DFT results

Formula & Symmetry & Case & Method & Result \\
\hline
Ca$_{3}$Ag$_{2}$ & P4/mbm & (100) surface, 12.0 Å thin film & r²SCAN+SOC & electron work function 2.92 eV \\
Ca$_{5}$RhPd$_{4}$ & P4/mmm & - & SevenNet-l3i5 (machine-learned potential) & E$_{form}$ -0.62 eV/atom \\
W$_{2}$RuNi & - & (100)-oriented film, film thickness ca. 8 Å, Miller indices {110} in the underlying tetragonal lattice, Ir substitution at the outermost Ni positions & vdW-DF3-opt2 & electron work function 5.09 eV \\
Sc5AlN6 & Cmmm & (010) surface, 6.6 Å film & r²SCAN & E$_{vac}$ − E$_{CBM}$ 2.40 eV \\